Calculated properties

Task: estimate the DFT (PBEsol) result for In2SbAs (space group P-4m2).
Answer: ΔH_mix relative to InSb (F-43m) and InAs (F-43m) 21.21 meV per atom